Simulation summary

compound	symmetry	case	functional	result
KCu3Te2	C2/m	-	r2SCAN+rVV10 with independent particles and HSE06's gap	independent-particle electronic dielectric constant 8.84; variation of the optical absorption onset with polarisation 0.26 eV; maximum theoretical power conversion efficiency (PCE) of a solar absorber layer 30 nm thick 8.7 %; optical absorption coefficient α at 589 nm 9.13 per μm
Ba3CaMoO7	P21/m	-	r2SCAN with independent particles and HSE06's gap	independent-particle electronic dielectric constant 4.43; Abbe number V_d 17.0; variation of the optical absorption onset with polarisation 0.05 eV; maximum theoretical power conversion efficiency (PCE) of a solar absorber layer 500 nm thick 1.9 %; optical absorption coefficient α at 589 nm 0.00 per μm
Sr2CuSbI2	R3m	-	r2SCAN+rVV10 with independent particles and HSE06's gap	independent-particle electronic dielectric constant 6.29; variation of the optical absorption onset with polarisation 0.92 eV; maximum theoretical power conversion efficiency (PCE) of a solar absorber layer 500 nm thick 11.0 %; optical absorption coefficient α at 589 nm 5.46 per μm
BaSrCu4O4	I-4m2	-	r2SCAN with independent particles and HSE06's gap	independent-particle electronic dielectric constant 4.98; Abbe number V_d 11.7; variation of the optical absorption onset with polarisation 0.23 eV; maximum theoretical power conversion efficiency (PCE) of a solar absorber layer 500 nm thick 4.0 %; optical absorption coefficient α at 589 nm 0.00 per μm
LaOBr3	Cmc21	-	r2SCAN+rVV10 with independent particles and HSE06's gap	independent-particle electronic dielectric constant 4.16; variation of the optical absorption onset with polarisation 1.57 eV; maximum theoretical power conversion efficiency (PCE) of a solar absorber layer 500 nm thick 1.7 %; optical absorption coefficient α at 589 nm 0.00 per μm
Ba3NbSb3O	Pnma	-	r2SCAN+rVV10 with independent particles and HSE06's gap	independent-particle electronic dielectric constant 9.32; variation of the optical absorption onset with polarisation 0.28 eV; optical absorption coefficient α at 589 nm 29.93 per μm
Ba3Zr2O7	I4/mmm	-	r2SCAN with independent particles and HSE06's gap	independent-particle electronic dielectric constant 3.99; Abbe number V_d 36.5; variation of the optical absorption onset with polarisation 0.20 eV; optical absorption coefficient α at 589 nm 0.00 per μm
K4HgP2	R-3m	-	an independent-particle absorption spectrum (r2SCAN+rVV10, shifted to HSE06's gap)	independent-particle electronic dielectric constant 5.19; variation of the optical absorption onset with polarisation 0.10 eV; calculated absorption onset offset E_onset − E_g 0.59 eV
Ca2PI	R-3m	-	r2SCAN+rVV10 with independent particles and HSE06's gap	independent-particle electronic dielectric constant 5.51; variation of the optical absorption onset with polarisation 0.14 eV; maximum theoretical power conversion efficiency (PCE) of a solar absorber layer 500 nm thick 7.6 %; optical absorption coefficient α at 589 nm 0.00 per μm
SrCdO2	P63mc	-	r2SCAN with independent particles and r2SCAN's gap	independent-particle electronic dielectric constant 4.30; variation of the optical absorption onset with polarisation 0.11 eV
Li4Mg2ON2	P3m1	-	r2SCAN+rVV10 with independent particles and HSE06's gap	independent-particle electronic dielectric constant 3.99; variation of the optical absorption onset with polarisation 1.17 eV; maximum theoretical power conversion efficiency (PCE) of a solar absorber layer 500 nm thick 12.9 %; optical absorption coefficient α at 589 nm 0.00 per μm
NaNb2O4Br3	Cmm2	gap: HSE06, wavelength: 589, thickness: 500	r2SCAN+rVV10 with independent particles and HSE06's gap	independent-particle electronic dielectric constant 4.29